DFT results

Compound; Space group; Method; Bulk elastic modulus [GPa]
monoclinic ordered Sc₀.₂₅In₀.₂₅Al₀.₅N; Pm, no. 6; PET-OMAD-S (machine-learned potential); 161